Simulation summary

Ga2Ca3Ge4 (space group C2/m) / r2SCAN meta-GGA / formation energy: -0.5 eV per atom
Ca2Ag2USe6 (space group C2/m) / r²SCAN+rVV10 / field gradient Vzz (Ag): -7.73 ×10²¹ V/m² / field gradient's asymmetry (Ag): 0.76 / field gradient Vzz (Ca): 1.01 ×10²¹ V/m² / field gradient's asymmetry (Ca): 0.63 / quadrupole coupling size (Ca): 0.992 MHz / highest NQR line (Ca): 0.204 MHz